Simulation summary

Q: What does r²SCAN give for TlFe3Te3 (space group P21/m, #11)?
A: The formation energy is -0.13 eV/atom.

Q: What does r²SCAN give for rhombohedral Lu6MoO12 (space group R-3, #148)?
A: The formation energy is -3.51 eV/atom.

Q: What does HSE06 give for GeSiB2As4O13 (space group P1, #1)?
A: The formation energy is -1.79 eV/atom.

Task: estimate the r²SCAN result for CrVWO6 (space group P42nm, #102).
Answer: formation energy -2.47 eV/atom